Q: What does r2SCAN+D4 give for Ge2Te3 (space group P1) (temperature: 100)?
A: The lattice thermal conductivity in its best direction at 100 K by the Boltzmann equation in r2SCAN is 1.78 W/(m K), the mean lattice thermal conductivity with one isotope of each element at 100 K by the Boltzmann equation in r2SCAN is 1.35 W/(m K), the share of the heat-carrying phonons' scattering that is by four-phonon collisions at 100 K by the Boltzmann equation in r2SCAN is 10.0 %, the free path beyond which half of the heat is carried at 100 K by the Boltzmann equation in r2SCAN is 54.4 nm, the lattice thermal conductivity along a at 100 K by the Boltzmann equation in r2SCAN is 1.78 W/(m K) and the lattice thermal conductivity along b at 100 K by the Boltzmann equation in r2SCAN is 1.44 W/(m K).